DFT results

[r2SCAN+rVV10] O-covered TiN(111) (1 ML O in the sites the next N layer would occupy), 1/3 of the O carrying H, inhibitor layer of butylphosphonic acid (bound by BuPO3H2 → BuPO3H2*), 1.62 nm² slab cell, inhibitor loading 0.6 molecules/nm²: mean fragment charge (Bader) for the largest adsorbed piece of a molecule = 0.00 e, inhibitor-induced change in the dipole moment of the cell, relative to the uninhibited surface, positive if its positive end points away from the surface = -0.03 e Å